Calculated properties

BaFe2F8 [I422] was studied in PBE+U, where its formation enthalpy equals -2.92 eV per atom.
Within r2SCAN meta-GGA, Sn7Si [Cm] is found to have a formation enthalpy of 0.08 eV per atom.